Computed values

| Crystal | Space group | experiment | Functional | Remark | E_form [eV/atom] |
|---|---|---|---|---|---|
| InPt2Te3 | P-3m1 | - | HSE | doubtful: it includes the strain energy of another functional's geometry | -0.3 |
| ScHfZnSn | P4mm | - | PET-OMat-S (machine-learned potential) | - | -0.3 |
| trigonal V2Re | P-3m1 | - | RPA@r²SCAN | - | -0.3 |
| La3Al | Pm-3m | - | mBEEF | - | -0.2 |
| cubic BaCaAuAs | F-43m | - | TM | - | -0.9 |
| rhombohedral ZnSiSe3 | R-3 | - | HSE | - | -0.4 |
| tetragonal ordered Hf0.25Ti0.75 | P4/mmm | - | GGA-PBEsol | - | 0.1 |
| Na3TaS4 | I-42m | - | SevenNet-0 (machine-learned potential) | - | -1.1 |
| B11 TiAu | P4/nmm | - | vdW-DF-cx | - | -0.5 |
| TiMoPtAl5 | Pmm2 | - | AM05 | - | -0.5 |
| cubic Fe2NiSn | F-43m | - | GGA-PBEsol | - | 0.0 |
| hexagonal magnesium silicide (Mg2Si) | P63/mmc | Mg2Si (cubic, Fm-3m): formation enthalpy -63.59 kJ/mol, or -0.2197 eV/atom | GGA-PBEsol | - | 0.1 |
| rhombohedral MgCd3S2Se2 | R3m | - | AM05 | doubtful: it includes the strain energy of another functional's geometry | -0.6 |
| trigonal CdHgZn6Te8 | P3m1 | - | DFT-LDA | doubtful: it includes the strain energy of another functional's geometry | -0.2 |
| hexagonal Ti4ZnInC2 | P-6m2 | - | PET-OMAD-S (machine-learned potential) | - | -0.7 |
| TaCo2B4 | Immm | - | GGA-PBEsol | - | -0.6 |